{"compound": "diamond (C)", "system": "boron-beryllium pair (B_C–Be_C), charge 0, spin 1/2, about Cs symmetry, nucleus: C with 3 C at 1.50 to 1.52 Å and 1 Be at 1.68 Å, with the most spin", "method": "DD-PBE0 on HSE06 geometries", "remark": "probably depends on the cell's size", "¹³C Fermi contact term a [MHz]": 37.9, "¹³C anisotropic hyperfine parameter b (A∥ = a + 2b) [MHz]": 28.0, "N↑ − N↓ in the atom's Voronoi cell [electrons]": 0.216}